Calculated properties

| compound | symmetry | system | functional | remark | result |
|---|---|---|---|---|---|
| monoclinic HfO2 | - | Sr at the Hf position complexed with Cu in an interstitial position, charge 0, spin 1/2, about C1 symmetry, nucleus: Cu with 4 O at 1.90 to 1.93 Å and 2 Hf at 2.55 Å, part of the defect and with the most spin | PBEsol on HSE06 geometries | transition-metal guests' couplings missed their lab check; the orbital term is left out, and may be large | axial ⁶³Cu hyperfine coupling b (A∥ = a + 2b) -201 MHz |
| amorphous Si2N2O network | - | reaction Si-N + HCl → Si-Cl + H-N of one molecule with one Si-N bond, at one 1.73 Å bond picked for a low transition state, with the attacked Si bonded to 1 O and 3 N, and the leaving N to 3 Si at angles of 93° and 156° to the bond, before the molecule comes | r²SCAN+rVV10 | a learned potential made the glass | Bader charge of the attacked Si 3.10 e; Bader charge of the leaving N -2.31 e |
| amorphous In-Ga-Zn oxide (In:Ga:Zn = 1:4:1) | - | Ga atom (bonded to 4 O at 1.81 to 1.94 Å), defect-free, quenched sample 5 | r²SCAN with semicore states | such values missed their lab check; a learned potential made the glass | quadrupole coupling C_Q of ⁷¹Ga 19.0 MHz |
| reaction Mo((CH3)3CN)2Cl2* → Mo((CH3)3CN)Cl2* + (CH3)3CN* on Mo(110) precovered with 5.7 CH3 per nm² | - | simulation cell of 1.75 nm² in the surface plane | r²SCAN+rVV10//rev-vdW-DF2 | the same calculation in rev-vdW-DF2 missed its lab check on clean surfaces' barriers; the barrier may be too high, as the path starts above the reactants' lowest state | energy of the transition state relative to the gas-phase reactant -2.05 eV; energy of the transition state less that on the clean surface, both relative to the gas 3.61 eV |
| bare W(110) | - | ordered monolayer of the carboxylic acid C12H25NO2 (R-COOH → RCOO* + ½ H2, R = 11-aminoundecyl), 4.72 molecules per nm², 1 per cell | r²SCAN+rVV10 on rev-vdW-DF2 geometries | not checked against measurements | work function of the uncoated surface 5.02 eV |
| a-InGaZnO (In:Ga:Zn = 1:2:1) | - | O atom (bonded to 1 In, 1 Ga and 1 Zn; 3.85 Å from the defect) at interstitial H (charge +1; as a hydroxyl; nearest metals Ga at 2.5 Å, Zn at 2.5 Å, Zn at 2.6 Å, In at 2.8 Å and Ga at 3.0 Å) | r²SCAN | such values missed their lab check; a learned potential made the glass | quadrupole coupling C_Q of ¹⁷O 6.17 MHz; field-gradient asymmetry η 0.46 |
| tetragonal SrTiO3 | I4/mcm | Au on Ti's site, net spin 0 μB at charge -1 and 1 μB at charge -2 | HISS | one charge is never the lowest (negative U); depends on the cell's size; may include a distortion of the host itself; such values missed their lab check | relaxation energy (charge -1, from the geometry of charge -2) 1.39 eV; Huang Rhys factor (charge -1, from the geometry of charge -2) 36; effective phonon energy (charge -1, along the -1/-2 configuration coordinate) 33 meV; relaxation energy (charge -2, from the geometry of charge -1) 1.45 eV; Huang Rhys factor (charge -2, from the geometry of charge -1) 38; effective phonon energy (charge -2, along the -1/-2 configuration coordinate) 33 meV |
| gaseous Te(NHMe)(NEtMe) | - | name: (ethylmethylamido)(methylamido)tellurium | G0W0@ωB97X-D3(BJ)//ωB97X-D3(BJ) | not checked against measurements | binding energy of occupied level 2 (counted from the highest, with levels of like energy grouped) 8.3 eV; binding energy of occupied level 3 (counted from the highest, with levels of like energy grouped) 9.5 eV; binding energy of occupied level 4 (counted from the highest, with levels of like energy grouped) 11.0 eV; binding energy of occupied level 5 (counted from the highest, with levels of like energy grouped) 12.5 eV; binding energy of occupied level 6 (counted from the highest, with levels of like energy grouped) 13.1 eV; binding energy of occupied level 7 (counted from the highest, with levels of like energy grouped) 13.9 eV |
| rutile SnO2 | P4_2/mnm, no. 136 | Nb at the Sn position complexed with Zn at the Sn position, charge 0, spin 1/2, about Cs symmetry, nucleus: Sn with 6 O at 2.01 to 2.14 Å, 2.14 Å from the atom with the most spin | PBEsol on HSE06 geometries | - | net spin on the atom (in its Voronoi cell) -0.005 electrons |
| zircon-type ZrSiO4 | - | Zr monovacancy, charge -1, spin 1/2, about C1 symmetry, nucleus: O with 1 Si at 1.61 Å and 2 Zr at 2.14 to 2.29 Å, 2.75 Å from the atom with the most spin | PBEsol on HSE06 geometries | this charge is never the stable one; the state is in doubt | isotropic ¹⁷O hyperfine coupling a -0.35 MHz; axial ¹⁷O hyperfine coupling b (A∥ = a + 2b) -5.98 MHz; quadrupole coupling eQVzz/h of ¹⁷O -2.19 MHz; net spin on the atom (in its Voronoi cell) 0.035 electrons |
| 4H-SiC | P6_3mc, no. 186 | C self-interstitial complexed with F in an interstitial position, 4H polytype, charge state -2, point group Cs | PBEsol at r²SCAN's lattice | further local modes may be missing | bond length C-C (at the defect) 1.440 Å; mean distance from F to 3 Si neighbours (for the defect's F) 1.923 Å |
| clean C54 TiSi2(001) surface | - | N atom (in C9H17N2Zr; bonded to 2 C and Zr) of reacted ZrCp(NMe2)3 (split into C9H17N2Zr (on Si and Ti) and C2H6N (on Ti)), 0.64 nm⁻² coverage | r²SCAN+rVV10 | the thin slab distorts; the surface is metastable, as it has a lower form; other products may be lower | shortest bond length N-C 1.45 Å; longest bond length N-C 1.46 Å; bond length N-Zr 2.15 Å; height above the adsorbate-free surface's top heavy atom 3.5 Å |